DFT results

lithium manganese scandium oxide LiMn2ScO4 (Cmmm, #65) by r2SCAN+U => largest altermagnetic splitting between spin-up and spin-down bands 0.23 eV, mean altermagnetic band splitting 0.053 eV, energy of the lowest non-altermagnetic order relative to the lowest altermagnetic order 3.3 meV per magnetic atom
osmium silicide OsSi2 (Fm-3m, #225) by DFT-PBE => formation enthalpy -0.10 eV per atom; vs experiment: OsSi2 (Cmce): formation enthalpy = -24.6 kcal/mol, or -0.356 eV/atom (298 K)
iron cobalt boride Fe2CoB (I-4, #82) by DFT-r2SCAN => mass per unit volume 7.83 g/cc, energy above the lowest-energy combination of other phases 103 meV per atom, cohesive energy Ec 5.20 eV per atom, D(EF) 0.53 per eV per atom
ytterbium yttrium aluminum oxide YbYAlO4 (I4mm, #107) by DFT-r2SCAN => magnetic moment per atom 0.00 μB per atom
SrZn2SbAs (P3m1, #156) by DFT-r2SCAN => mass per unit volume 5.56 g/cc, energy above the lowest-energy combination of other phases 24 meV per atom, cohesive energy Ec 2.72 eV per atom
CsHg (P-1) by DFT-PBE => formation enthalpy -0.25 eV per atom
YScPd (Pnma) by DFT-r2SCAN => mass per unit volume 5.81 g/cc, energy above the lowest-energy combination of other phases -10 meV per atom, cohesive energy Ec 4.74 eV per atom, D(EF) 1.07 per eV per atom
Na2PdBr5 (C2/c) by DFT-HSE06 => computed electronic band gap 0.00 eV
CuNi3Sn2S8 (Imm2) by DFT-r2SCAN => average volume per atom 18.2 A^3/atom
wurtzite-derived Zn2SbN3 by DFT-r2SCAN => formation enthalpy 0.02 eV per atom
In3VF6 (P1) by r2SCAN+U (remark: the magnetic order is undecided) => magnetic moment per atom 0.20 μB per atom
iridium fluoride IrF9 (P-3m1, #164) by DFT-PBE => mass per unit volume 2.71 g/cc, energy above the lowest-energy combination of other phases -2 meV per atom, cohesive energy Ec 2.83 eV per atom
Pa2ZrO6S (P-3m1) by r2SCAN+rVV10 => mass per unit volume 7.71 g/cc, cohesive energy Ec 7.52 eV per atom
Cr2(CN2)3 (C2/m) by DFT-r2SCAN => computed electronic band gap 1.57 eV
cobalt vanadium sulfide CoV2S4 (C2/m, #12), non-spin-polarized by DFT-r2SCAN => formation enthalpy -0.93 eV per atom
lithium gold chloride LiAuCl2 (R-3m, #166) by DFT-r2SCAN => average volume per atom 21.4 A^3/atom
CmTaO4 (P2/c, #13) by DFT-HSE06 => computed smallest direct gap 5.40 eV
hafnium iron cobalt germanide HfFeCo4Ge2 (R-3m, #166) by the learned potential PET-OMATPES, at its own relaxed structure and not DFT's => MLIP-optimized volume 12.54 A^3/atom, MLIP formation energy of the MLIP-relaxed structure -0.298 eV per atom, energy above the convex hull after relaxation with a machine-learned potential alone 69 meV per atom
half-Heusler LiCaP (F-43m) by DFT-r2SCAN => mass per unit volume 1.90 g/cc, energy above the lowest-energy combination of other phases 90 meV per atom, cohesive energy Ec 3.46 eV per atom
barium bismuth fluoride BaBiF6 (R-3, #148) by r2SCAN+rVV10 => mass per unit volume 6.30 g/cc, energy above the lowest-energy combination of other phases 87 meV per atom, cohesive energy Ec 4.28 eV per atom
manganese nitride Mn5N3 (I4/mmm, #139) by DFT-r2SCAN => site magnetic moment (max.) 3.39 μ_B, net magnetization 0.00 T, absolute spin polarisation at the Fermi level 0.0 %, energy advantage of parallel spin alignment over the best alternative arrangement -207 meV per magnetic atom
BNI (P21/c) by rev-vdW-DF2 => magnetic moment per atom 0.00 μB per atom
K2NaMnBr6 (P21/c) by r2SCAN+U => computed smallest direct gap 0.42 eV
silver selenide AgSe2 (Pnnm, #58) by DFT-r2SCAN => formation enthalpy -0.09 eV per atom
magnesium cadmium antimonide Mg2CdSb2 (P3m1, #156) by DFT-r2SCAN => magnetic moment per atom 0.00 μB per atom
cesium sodium chromium oxide CsNaCrO4 (P3, #143) by DFT-r2SCAN => magnetic moment per atom 0.00 μB per atom
lithium lead oxide Li4PbO4 (P-43m, #215) by DFT-r2SCAN => formation enthalpy -1.70 eV per atom
Ca2Ag3Bi3S8 (R-3m) by DFT-r2SCAN => magnetic moment per atom 0.00 μB per atom
magnesium nickel manganese oxide Mg2NiMn3O8 (P-1, #2) by DFT-r2SCAN => formation enthalpy -2.21 eV per atom
ZnThWO6 (P-1) by DFT-r2SCAN => average volume per atom 13.6 A^3/atom
K2AgSbI6 (P-3, #147) by DFT-HSE06 => computed smallest direct gap 3.20 eV
CrHfTaO6 (P312) by DFT-PBE => magnetic moment per atom 0.00 μB per atom